First-principles data

formula & symmetry & system & theory & remark & substitution energy [eV] \\
\hline
Cr3Ga & No. 223 & Zn at the Ga position (ZnGa), 1 in 8 & PET-OMat-S (machine-learned potential) & - & 0.86 \\
BaCu2Se2 & I4/mmm & Cl substituting for Se, 1 in 10 & PBE+D3 & doubtful: it includes the strain energy of another functional's geometry & 0.41 \\
rock-salt PbSe & No. 225 & Cl at the Se position (ClSe), 1 in 16 & DFT (PBE) & - & -0.23 \\
Cd6SSe5 & R3 & Au substituting for Cd (site 3 of 4), 1 in 12 & DFT (PBEsol) & doubtful: it includes the strain energy of another functional's geometry & 2.43 \\
SrHg & Pm-3m & Ag substituting for Hg, 1 in 16 & WC & doubtful: it includes the strain energy of another functional's geometry & 0.29 \\
Ta2Si & No. 72 & As at the Si position (AsSi), under -1% of biaxial strain in the (100) plane, 1 in 8 & DFT (PBE) & doubtful: it includes the strain energy of another functional's geometry & 1.03 \\
In4TeSeS2 & No. 156 & Cl at the Te position (ClTe), 1 in 4 & PBE+D3(BJ) & - & -0.47 \\
LiNi2Tl & No. 194 & Ag at the Li position (AgLi), 1 in 6 & PET-OMAD-S (machine-learned potential) & - & 0.78 \\
ordered Sn0.1Si0.4Ge0.5 & No. 119 & Ga at the Si position (GaSi) (site 1 of 2), 1 in 12 & DFT (r2SCAN) & - & 0.02 \\
ordered Ge0.3Si0.7 & No. 8 & Bi at the Ge position (BiGe) (site 1 of 3), 1 in 9 & SevenNet-l3i5 (machine-learned potential) & - & 1.48 \\
2H-WSe2 & - & Cl at the Se position (ClSe), 1 in 16 & PET-OMat-S+D3(BJ) (machine-learned potential) & - & 0.30 \\
Na2Mn2PAs & No. 99 & O at the P position (OP), 1 in 4 & DFT (PBEsol) & - & -0.47 \\
LiSc2Pt & No. 225 & Y at the Sc position (YSc), 1 in 16 & SevenNet-0 (machine-learned potential) & - & 0.32 \\
In4As3P & P-43m & Ge substituting for P, 1 in 4 & DFT-LDA & doubtful: it includes the strain energy of another functional's geometry & 1.09 \\
löllingite-type RuAs2 & - & Se at the As position (SeAs), 1 in 16 & DFT (PBE) & doubtful: it includes the strain energy of another functional's geometry & 0.24 \\
ordered Hf0.75Zr0.25Se2 & No. 10 & P at the Se position (PSe) (site 2 of 4), 1 in 16 & r²SCAN+D3(BJ) & - & 2.20 \\